Simulation summary

crystal  case  method  remark  result
the aqueous cleavage of the Si-N bond of Si(NH2)2(OH)-NHSiH3 (a cluster model of silicon nitride) by H3PO4  no further explicit waters, etchant at 1 mol/L, associative path  ωB97M-V/SMD//B3LYP-D4  this method missed its lab check; probably overstates the barrier, as another protonated group would leave first; ωB97M-V's Si-N barriers are far below those from measured etch rates  gas-phase electronic contribution to the activation free energy at 25 °C 28.1 kJ mol⁻¹; solvation contribution to the Gibbs free energy of activation (implicit solvent, 25 °C) 27.1 kJ mol⁻¹; ΔZPE term of the free-energy barrier ΔG‡ at 25 °C -12.8 kJ mol⁻¹; thermal enthalpy contribution to the Gibbs free energy of activation at 25 °C 1.3 kJ mol⁻¹; entropic barrier −TΔS‡ at 25 °C -3.0 kJ mol⁻¹
the aqueous cleavage of the Mo-O bond of MoO2(OH)-OMoO2OH (a cluster model of MoO3) by NH2OH (by its O)  3 further explicit waters, etchant at 1 mol/L, a path on which the metal first binds the new group  ωB97M-V/SMD//B3LYP-D4  this method missed its lab check; the metal has fewer neighbors than in many solids, so may react far more easily than its film; the metal may hold too few waters; ωB97M-V's barriers on metals are below measured ones; forms with a further bridge, which can be much lower, were left out  gas-phase electronic contribution to the activation free energy at 25 °C -38.9 kJ mol⁻¹; solvation contribution to the Gibbs free energy of activation (implicit solvent, 25 °C) 83.2 kJ mol⁻¹; ΔZPE term of the free-energy barrier ΔG‡ at 25 °C -8.1 kJ mol⁻¹; thermal enthalpy contribution to the Gibbs free energy of activation at 25 °C -0.4 kJ mol⁻¹; entropic barrier −TΔS‡ at 25 °C -0.5 kJ mol⁻¹
Si–Ge scission in SiGe by F⁻(aq) with NH4⁺(aq) (cluster model: Si(GeH3)2(OH)-GeH3)  with 3 extra water molecules treated explicitly, 1 mol L⁻¹ preassembled etchant, via an associative pathway  ωB97M-V/SMD//B3LYP-D4  this method missed its lab check; ωB97M-V's barriers for Ge and SiGe are far above those from measured etch rates  gas-phase electronic contribution to the activation free energy at 25 °C -13.8 kJ mol⁻¹; solvation contribution to the Gibbs free energy of activation (implicit solvent, 25 °C) -8.8 kJ mol⁻¹; ΔZPE term of the free-energy barrier ΔG‡ at 25 °C 7.8 kJ mol⁻¹; thermal enthalpy contribution to the Gibbs free energy of activation at 25 °C -2.0 kJ mol⁻¹; entropic barrier −TΔS‡ at 25 °C 61.8 kJ mol⁻¹
reaction GeH3-OH + F⁻ (Ge–O cleavage, aq)  3 additional explicit water molecules, 1 M etchant, associative mechanism  ωB97M-V/SMD//B3LYP-D4  this method missed its lab check; rough, as its top isn't a saddle  gas-phase electronic contribution to the activation free energy at 25 °C 38.1 kJ mol⁻¹; solvation contribution to the Gibbs free energy of activation (implicit solvent, 25 °C) -5.5 kJ mol⁻¹; ΔZPE term of the free-energy barrier ΔG‡ at 25 °C 5.1 kJ mol⁻¹
aqueous cleavage of the Si-O bond of the silicon oxynitride cluster model Si(NH2)3-OSiH3 by HF2⁻ with NH4⁺  with 3 extra water molecules treated explicitly, 1 mol L⁻¹ preassembled etchant, via an associative pathway  ωB97M-V/SMD//B3LYP-D4  this method missed its lab check; probably overstates the barrier, as another protonated group would leave first  gas-phase electronic contribution to the activation free energy at 25 °C 57.2 kJ mol⁻¹; solvation contribution to the Gibbs free energy of activation (implicit solvent, 25 °C) 54.0 kJ mol⁻¹; ΔZPE term of the free-energy barrier ΔG‡ at 25 °C -14.0 kJ mol⁻¹; thermal enthalpy contribution to the Gibbs free energy of activation at 25 °C 0.8 kJ mol⁻¹; entropic barrier −TΔS‡ at 25 °C -2.1 kJ mol⁻¹
reaction of HF2⁻ with Ge(OGeH3)3-GeH3 in water breaking the Ge-Ge bond (cluster model of Ge under native GeOx)  3 additional explicit water molecules, 1 M etchant, associative mechanism  ωB97M-V/SMD//B3LYP-D4  this method missed its lab check; rough, as its top isn't a saddle; ωB97M-V's barriers for Ge and SiGe are far above those from measured etch rates  gas-phase electronic contribution to the activation free energy at 25 °C 25.7 kJ mol⁻¹; solvation contribution to the Gibbs free energy of activation (implicit solvent, 25 °C) 47.8 kJ mol⁻¹; ΔZPE term of the free-energy barrier ΔG‡ at 25 °C 5.9 kJ mol⁻¹; thermal enthalpy contribution to the Gibbs free energy of activation at 25 °C -0.8 kJ mol⁻¹; entropic barrier −TΔS‡ at 25 °C 60.1 kJ mol⁻¹